amorphous indium gallium oxide with an atomic In:Ga ratio of 1:5, Ga atom (with a share of the trapped electrons; neighbours O at 1.86, 1.95 and 1.97 Å; nearest metal In at 2.62 Å; 1.04 Å from the defect) at an O vacancy (charge 0; the missing O was bonded to 2 In and 2 Ga; nearest metals Ga at 1.0 Å, Ga at 2.2 Å, In at 2.2 Å, In at 2.8 Å and Ga at 3.2 Å) by LAK on r2SCAN geometries (remark: such values missed their lab check; a learned potential made the glass) → C_Q(⁷¹Ga) -20.0 MHz, EFG asymmetry parameter η 0.82
cobalt monosilicide (CoSi) [P2_13], B20 structure, shear plane (001), shear direction [110], other stress components held at zero by DFT (PBEsol) (remark: not checked against measurements) → engineering shear strain γ at the ideal shear strength 23.6 %
reaction Ru(hfac)2(CO)2* → Ru(CF3C(O)CC(CF3)O)(hfac)(CO)2* + H* on Ru(0001) precovered with 5.0 H per nm², 1.59 nm² cell, hfac: hexafluoroacetylacetonate by harmonic transition-state theory on r2SCAN+rVV10//rev-vdW-DF2 (remark: the same calculation in rev-vdW-DF2 missed its lab check on clean surfaces' barriers; the search may have missed a lower arrangement of the layer; may be too fast, as any rise to the separated fragments isn't counted) → log10 k_fwd (s⁻¹) at 200 °C 5.1, log10 k_fwd (s⁻¹) at 300 °C 6.6, log10 k_fwd (s⁻¹) at 400 °C 7.7
amorphous Ga2O3 (a-Ga2O3), Ga atom (bonded to 5 O; 2.43 Å from the defect) at an O vacancy holding one H (charge +1; as H on metal; the missing O was bonded to 3 Ga; nearest metals Ga at 1.8 Å, Ga at 2.1 Å, Ga at 2.4 Å, Ga at 3.2 Å and Ga at 3.5 Å) by LAK on r2SCAN geometries (remark: such values missed their lab check; a learned potential made the glass) → C_Q(⁷¹Ga) 18.3 MHz
hydroxyl-covered α-Al2O3(0001) bearing 5.1 bridging and 5.1 terminal OH per nm², surface O atom (bonded to 3 Al; 2.4 Å below the adsorbate-free surface's top heavy atom) beside reacted HCl (split into Cl (with no bond to the surface) and H (on O)), 0.73 nm⁻² coverage by r2SCAN+rVV10 (remark: other products may be lower) → length of the shortest oxygen–aluminum bond 1.71 Å, longest O–Al bond length 1.87 Å
a-SiO2 with OH:Si = 1:6 (Si36O75H6 cell), one Cl2 molecule, at one cell's bottleneck, in a ring of 11 Si and 11 O atoms, centred 2.07 Å from the nearest atom of the undisturbed glass, closest contact Cl to O 2.68 Å, at the transition state by r2SCAN+rVV10 (remark: the glass is a bond-switching model; counted from a lower form of the glass; a lower path may be missing) → highest harmonic vibrational wavenumber of the guest in the rigid glass 560 1/cm, guest harm. vib. freq. (2nd highest, glass fixed) 220 1/cm, 3rd highest harmonic frequency of the guest (host atoms fixed) 190 1/cm, 4th highest harmonic frequency from the guest-only partial Hessian 160 1/cm, 5th highest harmonic frequency from the guest-only partial Hessian 150 1/cm
AlIr [Pm-3m], vacancy-mediated migration of cadmium, substitutional on the Al site, paired with V_Al by RPBE on r2SCAN geometries (remark: not checked against measurements; activation energies built on it missed their lab check) → migration energy for three-dimensional diffusion 2.02 eV, peak energy of the highest impurity–vacancy exchange step, measured from the most strongly bound impurity–vacancy pair 2.02 eV
subsurface interstitial H under the Pd(111) surface, the most weakly bound atom of an adsorbed layer of 15.1 H atoms/nm² (9 per cell), with the others left on the surface, most stable site up to 2.15 Å deep by rev-vdW-DF2 (remark: this method missed its lab check on pure metals) → ΔE relative to on-surface H 0.38 eV
GaN(0001) with θ(F) = 3/4 ML, 1 ML being one per top Ga, recoil ejection of F from the surface, 5.735 eV F recoil perpendicular to and away from the surface, outermost site, 1 F–Ga surface bond, cell area 1.05 nm², 0 K, one run by r2SCAN molecular dynamics → peak retarding force on the recoiling fluorine atom 3.46 eV/Å, outward normal displacement of F at peak force 0.45 Å, emission angle with respect to the normal at the moment the fluorine escapes the surface 2 °, E_kin,∥(F) on clearing the surface 0.00 eV, kinetic energy in the slab upon escape of the fluorine atom 0.11 eV, largest substrate-atom displacement u_max at the instant the emitted F gets clear 0.25 Å
LiF(100) surface, reaction Li(THF)* + F* → Li vacancy + LiF(THF)(g) at a top Li atom (originally bonded to 5 F), 1.18 nm² supercell by r2SCAN+rVV10 (remark: not checked against measurements) → etch product desorption energy 3.83 eV
tetragonal strontium titanate, osmium on the titanium site (Os_Ti), charge +3, spin 1/2, about C1 symmetry, nucleus: Os with 6 O at 1.82 to 1.89 Å, part of the defect and with the most spin by DD-PBE0 on HSE06 geometries (remark: some of the distortion may be the host's own) → N↑ − N↓ in the atom's Voronoi cell 0.577 electrons
Sc–N bond cleavage in Sc(OH)F(H2O)-NHSc(OH)2(H2O) (a cluster model of ScN) by HCl in aqueous solution, 3 more waters included explicitly, 1 mol dm⁻³ etchant with its components already associated, metal first takes up the new ligand by LC-ωPBE-D3(BJ)/SMD//B3LYP-D4 (remark: this method missed its lab check; includes the metal's uptake of water; the metal may hold too few waters; forms with a further bridge, which can be much lower, were left out) → G(reactant complex) − G(separated reactants) at 25 °C -122.1 kJ mol⁻¹, first transition-state free energy referenced to the reactants at infinite separation (scandium–chlorine bond formation, 25 °C) -86.7 kJ mol⁻¹, relative Gibbs energy ΔG of the intermediate (bond uncleaved, incoming non-water group bound to the metal, 25 °C, separated reactants as zero) -128.6 kJ mol⁻¹, ΔG_TS2 (Sc-N breaking + H transfer, T = 25 °C, relative to the free reactants) -77.0 kJ mol⁻¹, Gibbs energy ΔG of the post-reactive complex relative to the reactants at infinite separation (25 °C) -183.3 kJ mol⁻¹
amorphous Zn2SiO4, reaction Zn-O + CH3OH → Zn-OCH3 + H-O of one molecule with one Zn-O bond, at one 1.94 Å bond picked for a low transition state, with the attacked Zn bonded to 4 O, and the leaving O to 1 Si and 2 Zn at angles of 91° and 164° to the bond by r2SCAN+rVV10 (remark: a learned potential made the glass; other bonds change too; the attacked bond doesn't fully break; counted from a lower form of the glass) → ZPE-corrected minus uncorrected reaction energy (both measured from the free gas and the empty glass) 0.07 eV
beta-silicon nitride, interstitial hydrogen neighboring a nitrogen-site vacancy (H_i–V_N), N site surrounded by 3 Si atoms averaging 1.74 Å away, m_tot(q = -1) = 1 μB, m_tot(q = -2) = 0 μB, q = -2 not in its ground-state configuration by DFT (r2SCAN) (remark: one charge is never the lowest (negative U); such values missed their lab check) → full width at half maximum of the emission band at 0 K for hole capture at charge -2 0.58 eV
cubic Y2O3 [Ia-3], Zn on Y's site, charge 0, spin 1/2, on the Y site with 6 O at a mean 2.28 Å, about C1 symmetry, nucleus: Zn with 4 O at 2.00 to 2.21 Å, part of the defect, 2.86 Å from the atom with the most spin by DD-PBE0 on HSE06 geometries (remark: a lower, rearranged state exists; the sign means little, as η is near 1) → ⁶⁷Zn quadrupolar coupling constant C_Q 7.65 MHz
rupture of the Si–N linkage of Si(OH)3–NHSi(OH)3 (a molecular model of silicon nitride) by H3PO4 and H3O⁺ acting together in water, associative route in 1 M pre-associated etchant with 3 extra explicit solvent waters by ωB97M-V/C-PCM//B3LYP-D4 (remark: this method missed its lab check; ωB97M-V's Si-N barriers are far below those from measured etch rates) → largest free energy barrier at 25 °C measured from the reactants or any preceding minimum 54.3 kJ mol⁻¹, log10 of the Eyring rate constant per bond (s⁻¹) at 25 °C and 1 M preassociated etchant 3.3
tetragonal (P42/nmc) Hf0.5Zr0.5O2:Gd with Gd at a cation-site fraction of 12.5% and compensating V_O at an O-site fraction of 3.12%, epitaxial constraint: polar phase (001), biaxial strain +2%, orientation of lowest energy for this phase, 1 SQS, Hf14Zr14Gd4O62 by DFT (PBEsol) (remark: the same calculation in r2SCAN+rVV10 missed its lab check; the tetragonal cell is distorted, and is tetragonal only on average) → ΔE vs. polar Pca21 film 10.7 meV per formula unit
CuAu-I Ga0.5Al0.5As, nickel on the aluminum site (Ni_Al), ordered alloy, chemical potentials referenced to the elemental phases by hybrid DFT (HSE06) (remark: a hybrid suits this metal reservoir poorly; not checked against measurements) → formation energy with the Fermi level at midgap 1.48 eV, most stable charge state with the Fermi level at midgap -1 e, E_f(q = 0, E_F = E_VBM) 2.03 eV, E_f(q = -1, E_F = E_VBM) 2.40 eV, E_f(q = -2, E_F = E_VBM) 3.98 eV
O vacancy with added N near the amorphous Al2O3/amorphous In3GaZn2O8 interface, in the amorphous In3GaZn2O8, 2.6 Å away from interface 1 by HISS (remark: one site in one model; the defect moves or rebonds away from this site; a lower structure may be missing; includes a wider rearrangement of the stack; an unsure charge correction; not checked against measurements) → nitrogen binding energy (positive when bound, relative to the free atom) for E_F at the top of the valence band of amorphous In3GaZn2O8 9.64 eV, binding energy of N relative to a free N atom (positive if bound), Fermi level at midgap of amorphous In3GaZn2O8 4.86 eV
reaction ZrCpCl3* → Zr(cyclo[CCHCHCHCH])Cl3* + H* on Al-terminated D023-ZrAl3(110) by rev-vdW-DF2 (remark: further bonds break past the saddle) → C-H bond length in the transition state (breaking bond) 1.49 Å, modulus of the imaginary harmonic frequency of the transition structure on a rigid slab 1257 1/cm, net QTAIM charge on the adsorbate in the transition state -2.11 e, ZPE(TS) − ZPE(reactant state) -0.19 eV
C at the Σ3 (112)[1-10] symmetric tilt grain boundary in bcc Ta, one solute atom per 0.80 nm² by DFT (r2SCAN) (remark: only its sign was checked against measurements; the host has moments that may be an artifact) → Δ(2γ_int) per solute atom in the Rice-Wang model, solute in the as-cleaved position (negative = embrittling) 0.47 eV, W_sep(segregated) − W_sep(clean), as-cleaved solute position 0.09 J m-2
slab model of the orthorhombic Pca21 Hf0.5Zr0.5O2 (001) surface (free-standing, 6 cation layers), c is the polar axis, cation planes alternate between Hf and Zr, top and bottom surfaces each gain 1 HCl per cell (26 Å²), face names follow the as-cut polarization by r2SCAN on r2SCAN+rVV10 geometries (remark: not checked against measurements; the film left that phase as it relaxed, and what it became depends on the search; sensitive to the arrangement of H) → difference in vacuum energy level, positively poled face minus negatively poled face 0.41 eV
diamond cubic silicon, substitutional tellurium impurity neighboring a substitutional tellurium impurity (Te_Si–Te_Si), net magnetization 0 μB (q = +2), 1 μB (q = +1) by HISS (remark: it has rearranged away from the named sites; such values missed their lab check) → classical (Franck-Condon) emission energy for radiative electron capture at charge +2 0.30 eV, vertical electron photoionization energy of the defect in charge state +1 0.36 eV, vertical emission energy for radiative hole capture at charge state +1 1.06 eV, vertical optical ionization energy, hole to the valence band, initial charge state +2 1.12 eV
chd adsorbed on Al/Ru-terminated RuAl(110), chd: 1,3-cyclohexadiene by optB88-vdW//rev-vdW-DF2 (remark: the same calculation in rev-vdW-DF2 missed its lab check on binding energies) → harmonic-oscillator adsorption free energy at 10 Pa, 200 °C -0.66 eV, harmonic-oscillator adsorption free energy at 10 Pa, 300 °C -0.39 eV, harmonic-oscillator adsorption free energy at 10 Pa, 400 °C -0.11 eV